DFT results

Within r2SCAN+rVV10 shifted to the HSE06 gap, Na2FeSnS4 (space group I-4) is found to have a refractive index perpendicular to the c axis at 589 nm of 2.35 and a refractive index along the c axis at 589 nm of 2.30.
KNpF8 (space group P4/nmm) was studied in r2SCAN shifted to the HSE06 gap, where its refractive index perpendicular to the c axis at 589 nm equals 1.98 and its refractive index along the c axis at 589 nm equals 1.97.
KCO2N5 (space group P21/c) was studied in r2SCAN shifted to the HSE06 gap, where its refractive index (589 nm, 46° from c) equals 1.42, its index of refraction for b-polarized light (589 nm) equals 1.85 and its refractive index for 589 nm light polarised at an angle of 39° to the a-axis equals 1.91.
Within r2SCAN+rVV10 shifted to the HSE06 gap, FrNi2Se3 (space group R-3m) is found to have a refractive index perpendicular to the c axis at 589 nm of 3.95 and a refractive index along the c axis at 589 nm of 2.79.
Within r2SCAN+rVV10 shifted to the HSE06 gap, C9H11Cd2NO13 (space group P-1) is found to have a refractive index at 589 nm nearly normal to the bc plane of 1.63, a 589 nm refractive index along an indicatrix axis inclined at 23° to b of 1.81 and a refractive index (589 nm, 24° from c) of 1.85.
Within r2SCAN+rVV10 shifted to the HSE06 gap, CeAgTeSe (space group R-3m) is found to have a refractive index perpendicular to the c axis at 589 nm of 2.88 and a refractive index along the c axis at 589 nm of 2.85.
K3Er2SbTe6 (space group C2/m) was studied in r2SCAN+rVV10 shifted to the HSE06 gap, where its refractive index along c* at a wavelength of 589 nm equals 2.89, its index of refraction for b-polarized light (589 nm) equals 3.45 and its refractive index along the a axis at 589 nm equals 3.45.
Within r2SCAN shifted to the HSE06 gap, BiMnS2Cl (space group Pnma) is found to have a refractive index along the a axis at 589 nm of 2.82, an index of refraction for b-polarized light (589 nm) of 3.08 and a refractive index along the c axis at 589 nm of 2.95.
Ga2TeSeS (space group Cc) was studied in r2SCAN+rVV10 shifted to the HSE06 gap, where its refractive index for 589 nm light polarised at an angle of 8° to the a-axis equals 3.09, its index of refraction for b-polarized light (589 nm) equals 3.20 and its n (λ = 589 nm, E nearly ⊥ ab) equals 3.39.
Bi6MoO12 (space group R-3) was studied in r2SCAN shifted to the HSE06 gap, where its refractive index perpendicular to the c axis at 589 nm equals 2.74 and its refractive index along the c axis at 589 nm equals 2.62.
Within r2SCAN+rVV10 shifted to the HSE06 gap, KAg2PuCl6 (space group R-3) is found to have a refractive index perpendicular to the c axis at 589 nm of 1.74 and a refractive index along the c axis at 589 nm of 1.77.
CsVOBr4 (space group C2) was studied in r2SCAN+rVV10 shifted to the HSE06 gap, where its index of refraction for b-polarized light (589 nm) equals 1.95, its refractive index (589 nm, 32° from c) equals 2.52 and its refractive index for 589 nm light polarised at an angle of 13° to the a-axis equals 2.75.
Within r2SCAN+rVV10 shifted to the HSE06 gap, C20H20N6O8Zn (space group P-1) is found to have a 589 nm refractive index along an indicatrix axis inclined at 12° to b of 1.56, a refractive index for 589 nm light polarised at an angle of 27° to the a-axis of 1.93 and a refractive index (589 nm, 26° from c) of 2.12.
Li2PuO4 (space group Pnma) was studied in r2SCAN shifted to the HSE06 gap, where its refractive index along the a axis at 589 nm equals 2.21, its index of refraction for b-polarized light (589 nm) equals 2.57 and its refractive index along the c axis at 589 nm equals 2.43.
C17H16BrNO (space group P21) was studied in r2SCAN+rVV10 shifted to the HSE06 gap, where its refractive index for 589 nm light polarised at an angle of 10° to the a-axis equals 1.73, its index of refraction for b-polarized light (589 nm) equals 1.79 and its n (λ = 589 nm, E nearly ⊥ ab) equals 1.96.
GdMnGe2O7 (space group Cmme) was studied in r2SCAN+U shifted to the HSE06 gap, where its refractive index along the a axis at 589 nm equals 1.91, its index of refraction for b-polarized light (589 nm) equals 2.04 and its refractive index along the c axis at 589 nm equals 2.01.